DFT results

| compound | system | theory | remark | ε(+2/+1) − E_VBM(β-Ga₂O₃) [eV] | ε(+1/-1) − E_VBM(β-Ga₂O₃) [eV] | ε(-1/-2) − E_VBM(β-Ga₂O₃) [eV] |
|---|---|---|---|---|---|---|
| C on O's site near the interface of amorphous Al2O3 on β-Ga2O3(-201) | 3.4 Å into the β-Ga2O3 from interface 1 | DFT-HSE06 | one site in one model; this method missed its lab check | 2.92 | 3.03 | 3.97 |